DFT results

formula, space group, case, method, remark, result, measured
Ba3Si2O5Br4, P42_12, -, HSE06 hybrid DFT, -, computed min. direct gap 5.52 eV; computed fundamental gap including spin–orbit effects 5.49 eV, -
Ba2Nd2Cd2H, I-4, -, DFT (PBEsol), 4f moments left out, magnetic moment 0.00 μ_B/atom, -
Na3BiO4(011) slab, P2/c, -, r2SCAN meta-GGA, -, surface energy 0.68 J/m2, -
Sr24RhSi7O8, Pm, -, r²SCAN+rVV10, -, E_form -1.48 eV per atom, -
Sr4Ti3GeO12, P4/m, -, G0W0 with spin-orbit coupling, -, computed VBM–CBM gap 3.81 eV, -
KAlSiTeSe3, P1, -, "the study of doping limits (r²SCAN+rVV10, against HSE06's band edges)", -, p-type doping limit above the VBM 0.88 eV; depth of the n-type pinning level below the bottom of the conduction band 0.78 eV; lower of the n-type and p-type doping limits 0.78 eV, -
BaPdPt2(10-14) slab, R-3m, -, DFT (PBEsol), -, surface energy 1.26 J/m2, -
La2MgRe3, P6_3/mmc, -, r2SCAN meta-GGA, -, crystal density 11.52 g/cm^3; energy relative to competing phases 126 meV atom⁻¹; E_coh 5.28 eV per atom; total DOS at the Fermi energy 0.61 per eV per atom, -
Tl6Cd2Br3Cl7, Cm, -, r²SCAN+rVV10, -, shear modulus μ 9 GPa; modulus of elasticity 23 GPa, -
Ba4GeP4, P-43n, (211) surface, r²SCAN+rVV10, -, surface energy 0.84 J/m2, -
Mo7TeO24, P1, Cu_i defect, r2SCAN meta-GGA, with one Te atom pushed out of its site, Cu binding energy (one added atom) 0.23 eV; relaxation volume of one Cu interstitial 43.6 Å^3, -
Be2PoTe, Pna21, -, HSE06 hybrid DFT, -, computed VBM–CBM gap 2.65 eV, -
B4As3P, P-43m, -, HSE06 hybrid DFT, -, magnetic moment 0.00 μ_B/atom, -
La23PdO24(O2)12, Pm, -, r2SCAN meta-GGA, -, compression modulus 117 GPa, -
Be13C5N2, C2, -, "diffusion Monte Carlo on cohesion (with LDA's fixed nodes, against r²SCAN)", -, cohesive energy correction ΔE_coh from diffusion quantum Monte Carlo -0.29 eV per atom, -
Tl2Ta2O7, Imma, -, r2SCAN meta-GGA, -, magnetic moment 0.00 μ_B/atom, -
In17NbSb6S36, Pm, -, HSEsol, -, crystal density 4.71 g/cm^3, -
Cs2AgPaTe4, Fddd, -, r2SCAN meta-GGA, -, magnetic moment 0.00 μ_B/atom, -
TaNbV25N27, P-6m2, -, r2SCAN meta-GGA, -, magnetic moment 0.00 μ_B/atom, -
Rb2OsO5, Pnma, -, r2SCAN meta-GGA, -, magnetic moment 0.00 μ_B/atom, -
MnP2O7, Cmcm, -, r²SCAN+U, -, crystal density 3.15 g/cm^3; energy relative to competing phases 16 meV atom⁻¹, -
CsHf3N4, P-6m2, -, r2SCAN meta-GGA, -, E_form -1.52 eV per atom, -
Fe7Pd6, Pbam, -, r2SCAN meta-GGA, -, maximum on-site magnetic moment 3.08 Bohr magnetons; magnetization 1.48 T; magnitude of the spin polarisation P at the Fermi energy 48 %; energy of the lowest non-ferromagnetic order relative to the ferromagnetic state 68 meV per magnetic atom, -
As4S6, Fd-3m, -, r²SCAN+rVV10, -, hole effective mass in the lightest direction 1.19 mₑ; effective hole mass m_h* along the direction of largest mass 1.19 mₑ; energy separation between the VBM and the opposite-spin valence band edge 0.00 eV; energy separation between the highest and second-highest valence bands at the VBM k-point 0.00 eV, -
Gd8V7O24, P-1, -, r2SCAN meta-GGA, the magnetic order is undecided, magnetization 1.21 T; energy of the lowest non-ferromagnetic order relative to the ferromagnetic state -16 meV per magnetic atom, -
Zn5Te4S, Imm2, -, HSEsol, -, E_form -0.63 eV per atom, -
Na2Sr3LaCuZn4Si5, R3m, -, r²SCAN+rVV10, -, Wulff shape flatness 4.9; percentage of total facet area from the dominant form in the equilibrium morphology 70 %; surface energy weighted by Wulff facet area fractions 0.49 J/m2; formation energy of a 5 nm nanoparticle -0.301 eV per atom; ECS sphericity 0.63, -
CoSn8, P-62m, -, r²SCAN+rVV10, -, magnetic moment 0.00 μ_B/atom, -
Ge, P2/m, -, r²SCAN+rVV10, -, crystal density 5.30 g/cm^3; energy relative to competing phases 41 meV atom⁻¹; E_coh 4.02 eV per atom; total DOS at the Fermi energy 0.04 per eV per atom, "Ge (Fd-3m): cohesive energy = 3.85 eV per atom (experimental); Ge (diamond, Fd-3m): density = 5.3267 g/cm³ (300 K)"
Mo5O12, P213, -, HSE06 hybrid DFT, -, maximum on-site magnetic moment 1.53 Bohr magnetons; magnetization 0.00 T; energy of the lowest non-ferromagnetic order relative to the ferromagnetic state -51 meV per magnetic atom, -
Os2As2TeSe(010) slab, P2_1, -, r²SCAN+rVV10, may be polar, surface energy 1.55 J/m2, -
Ti12Si17As7, Amm2, -, r2SCAN meta-GGA, -, crystal density 4.83 g/cm^3; energy relative to competing phases 41 meV atom⁻¹; E_coh 4.92 eV per atom; total DOS at the Fermi energy 0.25 per eV per atom, -